First-principles data

[RPA+rSE@PBEsol//r2SCAN+rVV10] TiCl4 adsorbed on the hydroxylated α-Al2O3 (0001) surface (15.3 bridging OH nm⁻²), molecularly adsorbed at 0.73 per nm² (remark: not checked against measurements): adsorption energy (negative if bound) = -1.58 eV
[ωB97M-V//r2SCAN+rVV10] amorphous SiO2 with 4.1 OH per nm², reaction [C4H7O2]* + HfCl4 → Cl* + [C4H7O2]HfCl3 at a full inhibitor layer of butanoic acid (bound by nPrCOOH + OH* → C4H7O2* + H2O; 3.4 per nm²), less one molecule per cell,, 1.45 nm² cell (remark: not checked against measurements; one patch of a glass that a learned potential made; the separated products may be too high; the slab has a lower form): reaction energy (from the separated reactants to the separated products) = 0.61 eV
[PBEsol on r2SCAN geometries] SZn in F-43m, no. 216, ISF lying in the (111) plane, 2% in-plane biaxial tension (strain) (remark: not checked against measurements): fault energy = 17.2 mJ/m²
[r2SCAN+rVV10] wz-AlN:Ga,Y with 12.5% Ga and 12.5% Y as percentages of all cation sites, σ = 0, single SQS configuration, Al36Ga6Y6N48: longitudinal sound speed along c at open circuit = 9.17 km/s